Calculated properties

When V<sub>4</sub>Ir<sub>6</sub>AlIn (#139) is calculated with mBEEF (remark: doubtful: the cell and its end members may not have kept one structure), the alloy formation enthalpy from the P4/mmm parent compounds V<sub>2</sub>Ir<sub>3</sub>Al and V<sub>2</sub>Ir<sub>3</sub>In is 34.22 meV/atom.